Simulation summary

GGA-PBEsol gives orthorhombic V₃Mn₆Zn₂Cd (Cmmm, orthorhombic) (remark: doubtful) an energy relative to the composition-weighted average of VMn₂Zn and VMn₂Cd in their P4/mmm forms of 24.93 meV/atom, a Poisson's ratio (Voigt–Reuss–Hill average) of 0.274, a polycrystalline P-wave velocity of 5.789 km/s, an isotropic aggregate VS of 3.231 km/s and a θD^el of 460.4 K. GGA-PBEsol predicts that monoclinic YCuTeS (Cm, monoclinic) (remark: doubtful) has an effective mass of electrons of 0.55 m_e. HSE predicts that hexagonal TiNbCAs (P6₃mc, hexagonal) has a lowest zone-centre optic mode frequency (negative when imaginary) of 121.4 cm-1. r²SCAN predicts that monoclinic Ca₃Nb₂O₈ (C2/m, monoclinic) has an effective mass of electrons of 0.66 m_e.